Crystal; Space group; Case; Theory; Remark; Result
Cd2MgS2Se; Cm; V_S^0 center (site 1 of 4), 36-atom cell; HSE06 hybrid DFT; -; "theoretical widest gap near the Fermi level 2.428 eV; theoretical gap between filled and empty levels 2.428 eV"
Nb2VAu; P4/mmm; -; WC; -; density of states within about 0.4 eV of the Fermi level 0.962 states/eV per atom
AlV5; C2/m; Ta_V center (site 2 of 3), 1 in 20; r2SCAN+SOC; doubtful: it includes the strain energy of another functional's geometry; substitution energy 0.25 eV
ordered SnS1.6Se0.4; C2/m; -; r2SCAN+D3(BJ)-ATM; -; formation energy -0.55 eV per atom